Simulation summary

| Compound | Symmetry | System | Theory | Remark | Result |
|---|---|---|---|---|---|
| AgTlS | Pnma | - | r2SCAN | - | atomic volume 24.3 Å3/atom |
| PtCuMoW | Pmmm | - | LDA | - | lowest ω_opt(Γ) (< 0 if imaginary) 99.64 cm^-1 |
| Rb3TlCl4 | I4/mmm | +1.5% biaxial strain in the (100) plane | PBEsol | - | calculated band-gap energy 3.71 eV |
| SrB2C2 | I4/mcm | - | PBEsol0 | - | calculated lowest direct bandgap 2.011 eV |
| L12 Ni3Ge | Pm-3m | (111)-plane biaxial strain: -4.5%, cell clamped out of plane | r2SCAN | - | average Fermi velocity 1.692 10⁵ m/s; E_strain 83.99 meV per atom; direction-averaged in-plane stress σ_ip (positive for tension) -30.86 GPa |
| Ta2Ca2O7 | C2/m | - | HSE06 | - | calculated lowest direct bandgap 6.384 eV |
| MgKRbH4 | I4mm | 20 GPa | r2SCAN | - | unit-cell parameter a 3.583 Å; lattice parameter c 12.14 Å; density 3.257 g/cm³; mean nearest-neighbour (NN) spacing 1.973 Å; minimum distance from Rb to its nearest neighbors 2.377 Å; longest Rb–X distance (X = first-shell neighbor) 2.621 Å |
| Al2Sc3YN6 | P2/m | - | SevenNet-0+D3(BJ) (machine-learned potential) | - | enthalpy of formation -1.67 eV/atom |
| Ru2YP2 | I4/mmm | - | PET-OMat-S (machine-learned potential) | - | atomic volume 15.7 Å3/atom |
| Rb3La3S3Te2Se | Cm | - | BEEF-vdW | - | hole effective mass (harmonic mean over directions) 0.833 m0 |
| Bi2Te3-type In2Te3 | R-3m | - | HSE06 | - | near-Fermi-level density of states (DOS, window half-width ≈ 0.2 eV) 0.172 states/eV per atom |
| CoPdAu2In | P3m1 | - | PBEsol+SOC | not the ground state | net magnetic moment μ 0.39 μ_B/atom |
| AlIn5P4As2 | P3m1 | (0001)-plane biaxial strain: +2.4%, cell clamped out of plane | GW (G0W0 from HSE06) | - | calculated band-gap energy 1.18 eV |
| Hg7S6Se | R3m | - | Stillinger-Weber (force field) | - | atomic volume 25.5 Å3/atom |
| BiScO4 | P2/c | - | PBEsol | without LO-TO splitting | ω_max(Γ) 650 cm^-1 |
| Mo8Ta | I4/mmm | 4.5 GPa | HSE06 | - | atomic volume 15.4 Å3/atom |
| Mg7Sb | P-6m2 | - | PBEsol | - | atomic volume 22.5 Å3/atom |
| In6Au2AgNi3 | R-3 | - | PBEsol | - | near-Fermi-level density of states (DOS, window half-width ≈ 0.4 eV) 0.459 states/eV per atom; highest phonon frequency at q = 0 for the cell used in the calculation 228.3 cm^-1; ΔH_mix relative to NiAuIn2 (P-3m1) and NiAgIn2 (P-3m1) 0.755 meV per atom |
| MoP4 | C2/m | - | PBEsol | - | near-Fermi-level density of states (DOS, window half-width ≈ 0.2 eV) 0.335 states/eV per atom; direction-averaged Drude plasma frequency 2.948 eV; (ρλ)_avg over directions 24.19 10⁻¹⁶ Ω m² |
| SnBaLi2Te2Se2 | Fmm2 | - | PBEsol | - | calculated lowest direct bandgap 0.963 eV |
| RbK3Zn2As2H2 | Pm | -3.6% uniaxial strain along [001] | HSE06 | - | calculated band-gap energy 2.36 eV |
| ordered Mg0.5Zn0.5GeO3 | R3 | - | PET-OMAD-S (machine-learned potential) | - | bulk elastic modulus 175 GPa |
| AuMg2Ba | R3m | - | HSE06 | - | calculated band-gap energy 0.00 eV |
| HfCs2Cl4Br2 | C2/m | biaxially strained by +3% in the (100) plane | r2SCAN | - | E_strain 3.700 meV per atom; direction-averaged in-plane stress σ_ip (positive for tension) 0.515 GPa |